First-principles data

[MACE-MPA-0 (machine-learned potential)] Hf2Nb2CN3 in Cmmm: volume per atom = 11.5 Å^3/atom
[r2SCAN] Ag2GeTeO6 in R3, rhombohedral: volume per atom = 12.9 Å^3/atom
[PBEsol] ZrAuZn in Amm2, orthorhombic: volume per atom = 17.2 Å^3/atom
[MS1] NiAl4 in I4/mmm, tetragonal: volume per atom = 14.6 Å^3/atom
[SevenNet-0 (machine-learned potential)] Cu2InScSe3S in P1, triclinic: volume per atom = 24.3 Å^3/atom
[PBEsol] InAlPAs in R3m, rhombohedral, +3% biaxial strain in the (0001) plane: volume per atom = 25.1 Å^3/atom
[LDA] Ca2AgGa in Fm-3m, cubic: volume per atom = 22.7 Å^3/atom
[optB88-vdW] BaSrAsI in R3m, rhombohedral: volume per atom = 39.3 Å^3/atom
[HSE06] NiCu3In2 in P-3m1, trigonal, -1.2% biaxial strain in the (10-10) plane: volume per atom = 14.5 Å^3/atom
[rev-vdW-DF2] PbFCl-type LaSeF: volume per atom = 20.8 Å^3/atom
[PET-OMat-S (machine-learned potential)] Ti4GeC2S in P-6m2: volume per atom = 13.0 Å^3/atom
[MACE-MPA-0 (machine-learned potential)] LaFe2C2 in Fmmm, orthorhombic: volume per atom = 12.4 Å^3/atom
[PET-MAD-S 1.6 (machine-learned potential)] Rb2NaRhBr6 in P-3m1: volume per atom = 32.8 Å^3/atom
[PET-OMAD-S (machine-learned potential)] Nb4SeS3 in P-6m2, hexagonal: volume per atom = 15.7 Å^3/atom
[PBEsol+D3(BJ)] Ba3STe2 in I4/mmm, tetragonal: volume per atom = 37.2 Å^3/atom
[MS1] YbPdAu4 in F-43m, cubic: volume per atom = 18.4 Å^3/atom